{"formula": "gas-phase reaction MoO2Br2 + SiH4 → MoO2HBr + SiH3Br", "xc": "ωB97M(2)//PBE0-D3(BJ)", "remark": "not checked against measurements", "one-step activation enthalpy at 298 K relative to the separated reactants [kJ mol⁻¹]": 112.1}
{"formula": "gas-phase ion-pair formation e⁻ + SiH2(nPr) → SiH2⁻ + nPr⁺ (rearranged) + e⁻", "xc": "r²SCAN-D4//ωB97X-D3(BJ)", "remark": "not checked against measurements", "Eth (thermochemical, 0 K) [eV]": 8.61}
{"formula": "otherwise H-passivated GaN(0001) slab in which one Sc replaces the nearest like top-layer atom not bonded to the reactive site", "case": "reaction NH3(g) + CH3* → NH2* + CH4(g) (exchange with a surface group; the molecule's H atom bonds to the surface group's C atom, and the rest of the molecule stays on the surface) at a surface Ga atom, H adatoms at 0.75 per surface atom, one of them on an adjacent Ga, 1.05 nm² cell", "xc": "transition-state theory on HSE06-D3(BJ)//r²SCAN+rVV10", "remark": "not checked against measurements; the barrier may be largely the molecule's release from another site; the surface rearranged as it relaxed", "log10(rate/s⁻¹) per free site from the gas at 1 Torr, 700 °C": -0.8, "log10(rate/s⁻¹) per free site from the gas at 1 Torr, 900 °C": -0.3, "log10(rate/s⁻¹) per free site from the gas at 1 Torr, 1100 °C": 0.1, "log₁₀ of the first-order rate constant for reaction from the adsorbed state, in s⁻¹, at 700 °C": 5.0, "log₁₀ of the first-order rate constant for reaction from the adsorbed state, in s⁻¹, at 900 °C": 6.4, "log₁₀ of the first-order rate constant for reaction from the adsorbed state, in s⁻¹, at 1100 °C": 7.4}
{"formula": "the second intermediate in the aqueous cleavage of the Si-O bond of Si(OSiH3)2(OH)-OSiH3 (a cluster model of SiO2) by water (helped by ethylenediamine)", "case": "3 further explicit waters, etchant at 1 mol/L, associative path; at this point: adduct", "xc": "ωB97M-V/SMD//B3LYP-D4", "Si(central)–O(leaving) Wiberg index": 0.54, "IAO-derived charge of the silicon center [e]": 1.84, "IAO charge on the leaving O [e]": -1.03}
{"formula": "HBr on the pristine trigonal α-quartz SiO₂ (0001) surface closed by siloxane bridges", "case": "adsorbed without dissociation, 0.70/nm²", "xc": "rev-vdW-DF2//r²SCAN+rVV10", "remark": "not checked against measurements", "Ead (negative values indicate attraction to the surface) [eV]": -0.19}
{"formula": "gas-phase dissociative ionization e⁻ + Si(iPr)F2 → Si(iPr)F⁺ + F + 2 e⁻", "xc": "PBE0-D3(BJ)//ωB97X-D3(BJ)", "remark": "not checked against measurements", "Eth (thermochemical, 0 K) [eV]": 13.32}
{"formula": "gaseous Ir(allyl)(CO)", "case": "name: (allyl)(carbonyl)iridium", "xc": "ωB97X-D3(BJ)", "zero-point vibrational energy (ZPVE) [eV]": 2.171}
{"formula": "P21/c-ZrO₂", "case": "film constrained in plane to the (001) net of the polar phase, biaxially strained by +2%, in its own energetically favored orientation", "xc": "r²SCAN+rVV10", "density [g/cm^3]": 5.802, "effective IR-active phonon frequency [cm^-1]": 351}
{"formula": "AlN(10-10) with 1 ML NH₂ atop surface Al and 1 ML H atop surface N (one per site)", "case": "band of the symmetric N-H stretch of weakly hydrogen-bonded NH2 bonded to Al (one mode per cell) at the reacting site after the step N-H* + Hf(NMe2)4 → N-Hf(NMe2)3* + HNMe2, A_cell = 0.9 nm²", "xc": "r²SCAN+rVV10", "remark": "noisy force constants; the product may have lower forms", "harmonic vibrational frequency [cm^-1]": 3479, "ν̃_harm with H replaced by ²H [cm^-1]": 2518}
{"formula": "dissociative attachment of a free electron to VO₂ (gas phase, products VO⁻ and O)", "xc": "ωB97M-V//ωB97X-D3(BJ)", "remark": "not checked against measurements", "Eth (thermochemical, 0 K) [eV]": 4.21}
{"formula": "Ru(0001) surface with a 1/4 ML p(2×2) oxygen adlayer in hcp hollow sites", "case": "Ru atom (in C10H9Ru; bonded to 10 C) of the adsorbed product of the step RuCp2 → C10H9Ru* + H* (RuCp2 dissociates at a C-H bond of a ring), coverage = 0.99/nm2", "xc": "PBEsol ΔSCF on r²SCAN+rVV10 geometries", "remark": "its lab check passed, but had no case like this; the product may have lower forms; less sure for a transition metal in a compound", "Ru 3d5/2 BE (vs. EF, one-point calibration to experiment) [eV]": 280.00, "Ru 3d5/2 CLS relative to the substrate component [eV]": 0.01}
{"formula": "LuRuB2", "sg": "Pnma", "case": "r2SCAN structure, axes b < a < c", "xc": "PBEsol + Boltzmann transport with a constant mean free path", "remark": "the same calculation in r2SCAN missed its lab check", "ordinary RH at 295 K (H ∥ a, low-field limit, negative if electron-like) [×10⁻¹⁰ m³/C]": 3.65, "ordinary RH at 295 K (H ∥ b, low-field limit, negative if electron-like) [×10⁻¹⁰ m³/C]": 5.20, "initial slope dρ_H/dB of the ordinary Hall resistivity at 295 K for B ∥ c (negative if electron-like) [×10⁻¹⁰ m³/C]": 2.32, "orientation-averaged normal Hall coefficient at 295 K (low field, negative for n-type conduction) [×10⁻¹⁰ m³/C]": 3.72}
{"formula": "(001) superlattice composed of the perovskites SrTiO₃ and CaHfO₃", "case": "1 and 1 cation planes in turn, stress-free, space group Pc, pseudocubic axes a ≤ b", "xc": "LDA", "remark": "the same calculation in r2SCAN+rVV10 missed its lab check; the cell is polar, so this may be a frozen ferroelectric's response; omits the quantum motion that keeps real SrTiO3 non-polar", "soft TO mode frequency for E ∥ a [cm^-1]": 65, "soft-mode frequency ωs in the b direction [cm^-1]": 65, "frequency of the soft mode polarized along c [cm^-1]": 65, "relative contribution of the soft mode to the lattice dielectric constant along a": 0.13, "Δε_soft/ε_ion along b": 0.13, "proportion of the ionic dielectric response along c arising from the soft phonon": 0.46}
{"formula": "reaction Al(CH3CH(CH2)CH3)3(g) + Co(EtCp)2(g) → CoAl(s) + 2 cyclo[C(CHCH3)CHCHCHCH](g) + CH3CH(CH3)CH3(g) + 2 CH3C(CH2)CH3(g) + 3/2 H2(g)", "xc": "optB88-vdW//rev-vdW-DF2", "remark": "this method missed its lab check, putting depositions too far uphill", "reaction energy (electronic) [eV]": 1.58, "Gibbs reaction energy at 200 °C, all gases at 1 bar each [eV]": -2.10, "Gibbs reaction energy at 300 °C, all gases at 1 bar each [eV]": -2.77, "Gibbs reaction energy at 400 °C, all gases at 1 bar each [eV]": -3.43}
{"formula": "(100) HfF₄ with one additional HfF₄ unit", "case": "reaction HfBr2* + 2 F* → HfF2Br2(g) at the added Hf atom (originally bonded to 6 F), A = 1.52 nm² per surface cell", "xc": "HSE06-D3(BJ)//r²SCAN+rVV10", "remark": "not checked against measurements", "E_des of the etch product [eV]": 1.68}
{"formula": "TiN (100), bare", "case": "reaction Ru(dmbd)(CO)3 → Ru(dmbd)(CO)2* + CO* (Ru(dmbd)(CO)3 = tricarbonyl(2,3-dimethylbutadiene)ruthenium) at a full inhibitor layer of pyridine (bound by pyridine → C5H4N* + ½ H2; 4.5 per nm²), less one molecule per cell,, slab cell with a surface area of 1.78 nm²", "xc": "r²SCAN+rVV10", "remark": "not checked against measurements; its electronic state is in doubt", "activation energy from the adsorbed state [eV]": 1.55}
{"formula": "amorphous InGaZnO4", "case": "In atom (bonded to 6 O; to 5 O without the defect; 3.35 Å from the defect) at an O vacancy (charge +2; the missing O was bonded to 3 In and 1 Zn; nearest metals Zn at 1.7 Å, In at 2.2 Å, In at 2.3 Å, Ga at 3.1 Å and Ga at 3.3 Å)", "xc": "HSE06 on r²SCAN geometries", "remark": "such values missed their lab check, which had only other elements; a learned potential made the glass; includes a lasting rearrangement of the glass", "C_Q(¹¹⁵In) [MHz]": 218}
{"formula": "As in place of N at the 180° domain wall on (11-20) in wurtzite AlN", "case": "the armchair inversion boundary, charge 0, one defect per 107 Å² of wall, wall moving held flat", "xc": "HSE06 on r²SCAN+rVV10 geometries", "remark": "not checked against measurements", "easier-direction activation barrier for a domain-wall step across the defect [eV]": 1.781, "domain-wall step barrier through the defect, harder direction [eV]": 1.781, "overall energy barrier for the domain wall to pass the defect, easier direction [eV]": 2.225, "Ea for domain-wall motion past the defect (overall, hard direction) [eV]": 2.225, "barrier to domain-wall motion in the defect-free reference, same wall area [eV]": 2.017}
{"formula": "gaseous ZrCl(OEt)", "case": "name: chloro(ethoxo)zirconium", "xc": "CCSD(T)//ωB97X-D3(BJ)", "remark": "not checked against measurements; a ground state's spin is unsure", "IE_ad [eV]": 6.36, "E(neutral) − E(anion) with both at the neutral equilibrium geometry [eV]": 1.02, "electron affinity (adiabatic) [eV]": 1.18}
{"formula": "NH₃/monolayer WS₂, freestanding", "case": "adsorbed without dissociation, 0.72/nm²", "xc": "RPA@PBEsol//r²SCAN+rVV10", "remark": "not checked against measurements", "Ead (negative values indicate attraction to the surface) [eV]": -0.10}
{"formula": "MgO(100), bare before modification, with each of 0.7 O per nm² replaced by 2 F", "case": "A = 1.41 nm² per surface cell", "xc": "r²SCAN+rVV10", "vacuum potential energy step change from the unmodified surface, relative to the deep-slab potential [eV]": 0.41}
{"formula": "bare (01-12) face of alpha-phase Fe₂O₃", "case": "reaction Fe* + 3 Hacac(g) → Fe vacancy holding 3 H + Fe(acac)3(g) at a top Fe atom (originally bonded to 5 O), A = 1.35 nm² per surface cell", "xc": "r²SCAN+rVV10", "remark": "this method missed its lab check on which materials etch; another spin state is close in energy", "overall reaction energy per removed atom [eV]": -1.55}
{"formula": "β-Si₃N₄(0001) with 6.0 OH/nm² and 6.0 NH/nm²", "case": "reaction O-H* + HfCp(NMe2)3 → O-Hf(NMe2)3* + CpH (HfCp(NMe2)3 = (cyclopentadienyl)tris(dimethylamido)hafnium), cell footprint 1.50 nm², gas pressure set to 10 Pa", "xc": "transition-state theory on optB88-vdW//r²SCAN+rVV10", "remark": "r2SCAN+rVV10 missed its lab check on sticking probabilities; an approximate top, which may be no true saddle; the slab has a lower form; with estimated vibrations", "log k (base 10, k in s⁻¹) for the surface reaction from the adsorbed state at 250 °C": 2.2}
{"formula": "HfAl₃", "sg": "No. 139", "case": "Hf on Al's site paired with interstitial Al, lowest-energy configuration found, D0_22 structure", "xc": "r²SCAN + dilute-defect thermodynamics with r²SCAN vibrations", "remark": "not checked against measurements", "log10 ceq (per lattice site) at 400 °C, stoichiometric composition": -14.4, "log10 of the equilibrium defect concentration per lattice site at 400 °C with 0.2 at.% excess Al": -24.2, "log10 of the equilibrium defect concentration per lattice site at 400 °C with 0.2 at.% excess Hf": -10.4}